DFT (LDA) gives VOCl [Pmmn] (+2.25% (001) biaxial strain) (remark: doubtful: it relaxed to a cell whose proportions differ from the given one's by over 8%) a magnetic moment of 0.67 μB per atom.
DFT-PBEsol predicts that CoFe [Pm-3m] (+3% [111] uniaxial strain) has a magnetic moment of 2.23 μB per atom. Experiment gives unstrained CoFe (Pm-3m) a saturation moment per atom of 2.5 μB (0 K).
DFT-r2SCAN predicts that Sr2TiRuO6 [I4/m] has a magnetic moment of 0.20 μB per atom.
PW91 gives Co5Pd3 [P-6m2] a magnetic moment of 1.20 μB per atom.
DFT-PBEsol gives BaMnAu2 [P4/mmm] a magnetic moment of 1.05 μB per atom.
DFT-PBEsol gives Zr3VN4 [Pm-3m] (-0.5% (001) biaxial strain) a magnetic moment of 0.00 μB per atom.
DFT-r2SCAN gives Ni3Cu3InSn [Pmm2] (lattice fixed to that of Ni3Au3InSn) a magnetic moment of 0.13 μB per atom.
DFT-r2SCAN gives Li3CrS4 [P-43m] a magnetic moment of 0.12 μB per atom.
PBE+U gives LiSrMn2F11 [I4/mcm] a magnetic moment of 0.40 μB per atom.
DFT-PBEsol gives Nb3VSe4Te4 [P3m1] (+2% biaxial strain in the (10-10) plane) a magnetic moment of 0.07 μB per atom.
DFT-PBEsol predicts that Fe4TeSeO12 [Cmmm] has a magnetic moment of 0.32 μB per atom.
TPSS gives Fe2CoNi [P4/mmm] (+0.5% (100) biaxial strain) a magnetic moment of 1.97 μB per atom.
DFT (LDA) gives Fe2Ni [P-3m1] (-3.6% biaxial strain in the (0001) plane, other dimensions held) a magnetic moment of 1.94 μB per atom.
LDA (VWN) predicts that Ru2Co [P6_3/mmc] (remark: doubtful) has a magnetic moment of 0.28 μB per atom.
DFT (LDA) gives MnI2 [C2/m] a magnetic moment of 0.00 μB per atom.
DFT-r2SCAN gives TiIrBr6 [C2] a magnetic moment of 0.12 μB per atom.